Calculated properties

Formula	Case	Theory	Remark	Energy relative to AbA BaB stacking [meV per unit cell]	Interlayer distance between facing atomic planes [Å]
a bilayer of MoSSe (S-Mo-Se from the bottom) on MoSSe (Se-Mo-S from the bottom) with its upper layer shifted 1/6 of the cell's long diagonal from AbA AcA stacking	sites lettered from the bottom, anions in capitals, AbA BaB is at 1/3	r2SCAN+rVV10	not checked against measurements	44.41	3.428